Simulation summary

With HSE06, we obtain for Rb2HfIBr5 (I4mm) (+2.25% shear strain between [110] and [001]) a calculated minimum direct band gap of 3.783 eV.
With r2SCAN, we obtain for SrBi2HfO6 (R3) (at 4 GPa) a calculated minimum direct band gap of 3.531 eV.